| crystal | space group | functional | result |
|---|---|---|---|
| Xe | Fmmm | r2SCAN+rVV10 | energy relative to the face-centred cubic (fcc) structure 29.92 meV/atom |
| VAu2 | Cmcm | DFT-PBEsol | magnetization M 0.00 μB per atom |